Calculated properties

C1 P1 Ti1 W1 [R3m, No. 160], O<sub>P</sub>, 1/7 substitution; PBEsol; DOS within ~0.4 eV of E<sub>F</sub> 0.459 states/eV per atom
Ge1 Ir1 Pd1 [P4/nmm, No. 129], Au<sub>Pd</sub>, 1/8 substitution; optB86b-vdW; DOS within ~0.4 eV of E<sub>F</sub> 0.615 states/eV per atom
Ti3VSi2Ge2 [Pmmm], Al substituting for Ge, under -1.6% of biaxial strain in the (001) plane (on the ordered crystal's own axes), 25% Al; r2SCAN; DOS within ~0.4 eV of E<sub>F</sub> 0.612 states/eV per atom
InGa3Te4 [P3m1]; PBE+D3(BJ); DOS within ~0.4 eV of E<sub>F</sub> 0.034 states/eV per atom
Cr1 N5 W4 [Amm2, No. 38]; r2SCAN; DOS within ~0.4 eV of E<sub>F</sub> 0.586 states/eV per atom
C1 Te2 Ti2 [I4/mmm, No. 139]; r2SCAN+SOC; DOS within ~0.4 eV of E<sub>F</sub> 0.676 states/eV per atom
C5 Hf3 W3 [Cm, No. 8], B<sub>C</sub> (site 3 of 3), doped with 20% boron; LDA; DOS within ~0.4 eV of E<sub>F</sub> 0.286 states/eV per atom
MoNbS2Se2 [P3m1], neutral Nb-on-Mo antisite, 24-atom cell; LDA (remark: doubtful); DOS within ~0.4 eV of E<sub>F</sub> 0.512 states/eV per atom
Ga1 In2 Sb3 [P3m1, No. 156]; PBE (remark: doubtful); DOS within ~0.4 eV of E<sub>F</sub> 0.043 states/eV per atom
Si4 Ta1 Ti3 [Pmmm, No. 47], As<sub>Si</sub> (site 1 of 2), 1/16 substitution; SCAN; DOS within ~0.4 eV of E<sub>F</sub> 0.529 states/eV per atom
pentatantalum trisilicide (Ta<sub>5</sub>Si<sub>3</sub>) [Fmmm, No. 69], Sb<sub>Si</sub> (9-fold site), 1/12 substitution; PBE; DOS within ~0.4 eV of E<sub>F</sub> 0.393 states/eV per atom
Mo3 Re1 S5 Se3 [Pm, No. 6]; r2SCAN+rVV10; DOS within ~0.4 eV of E<sub>F</sub> 0.246 states/eV per atom
As1 Cu1 Si1 Zr1 [P4/nmm, No. 129], Cu<sub>Si</sub><sup>0</sup>, 32-atom host supercell; PBE; DOS within ~0.4 eV of E<sub>F</sub> 0.235 states/eV per atom
Al1 C2 In1 Ti4 [P-6m2, No. 187], V<sub>Ti</sub><sup>0</sup> (site 2 of 2), 32-atom host supercell; PBEsol; DOS within ~0.4 eV of E<sub>F</sub> 0.532 states/eV per atom
N6 Ti5 Zr1 [C2/m, No. 12]; PBEsol; DOS within ~0.4 eV of E<sub>F</sub> 0.400 states/eV per atom
GeSi7 [R3]; LDA; DOS within ~0.4 eV of E<sub>F</sub> 0.126 states/eV per atom